DFT results

We ran band alignment in DD-RSH-CAM (as a correction to r2SCAN) on the (101̄0) face of ordered In₀.₀₆₂₅Ga₀.₉₃₇₅N [P3m1] (against: water) and found that its DD-RSH-CAM driving force for photocatalytic hydrogen evolution at pH 7 is 0.88 eV, its DD-RSH-CAM driving force for water oxidation at pH 7 is 1.27 eV and its lesser of the H₂ and O₂ evolution margins in neutral water calculated with DD-RSH-CAM is 0.88 eV.